{"formula": "Ru", "sg": "P63/mmc", "case": "C-P pair (interstitial C and P on Ru's site), 96-site supercell, 1.74 Å apart, sharing no host neighbours, C beside 4 Ru", "xc": "r2SCAN", "relaxation volume change ΔV_rel on pairing [Å^3]": -1.0, "maximum host-atom displacement [angstrom]": 0.16, "C Bader charge [e]": -1.18, "minimum C-Ru distance [angstrom]": 2.04, "P Bader charge [e]": 0.51, "minimum P-Ru distance [angstrom]": 2.24}
{"formula": "Ir", "sg": "Fm-3m, #225", "case": "Al-F complex (substitutional Al and off-center substitutional F on two Ir sites), separated by 4.41 Å, their lattice sites by 4.72 Å, 1 host atom adjacent to both, 3 Ir around F, 108-site supercell", "xc": "r2SCAN", "relaxation volume change ΔV_rel on pairing [Å^3]": 0.2, "maximum host-atom displacement [angstrom]": 0.11, "Al Bader charge [e]": 2.24, "minimum Al-Ir distance [angstrom]": 2.64, "displacement of Al from the ideal lattice site [angstrom]": 0.02, "F Bader charge [e]": -0.65}
{"formula": "Mo", "sg": "Im-3m, #229", "case": "complex of off-centre F_Mo with one H interstitial, pair at 2.33 Å in a cell of 108 lattice sites, bridged by 2 host atoms, 5 Mo in the first shell of F, 4 in that of H", "xc": "r2SCAN", "relaxation volume change ΔV_rel on pairing [Å^3]": 0.4, "maximum host-atom displacement [angstrom]": 0.17, "F Bader charge [e]": -0.79, "minimum F-Mo distance [angstrom]": 2.17, "displacement of F from the ideal lattice site [angstrom]": 1.08, "H Bader charge [e]": -0.52}
{"formula": "Cu", "sg": "Fm-3m, #225", "case": "substitutional Co-F pair (both on Cu sites), supercell of 108 sites, pair 4.61 Å apart on sites 4.37 Å apart, no host atom adjacent to both", "xc": "r2SCAN", "relaxation volume change ΔV_rel on pairing [Å^3]": 0.0, "maximum host-atom displacement [angstrom]": 0.06, "Co Bader charge [e]": 0.20, "minimum Co-Cu distance [angstrom]": 2.51, "displacement of Co from the ideal lattice site [angstrom]": 0.01, "F Bader charge [e]": -0.75}
{"formula": "Rh", "sg": "Fm-3m", "case": "C-F pair (interstitial C and F off-centre on a vacant Rh site), 108-site supercell, 3.75 Å apart, sharing no host neighbours, C beside 6 Rh, F beside 3 Rh", "xc": "r2SCAN", "relaxation volume change ΔV_rel on pairing [Å^3]": -0.3, "maximum host-atom displacement [angstrom]": 0.12, "C Bader charge [e]": -0.57, "minimum C-Rh distance [angstrom]": 1.98, "F Bader charge [e]": -0.69, "minimum F-Rh distance [angstrom]": 2.33}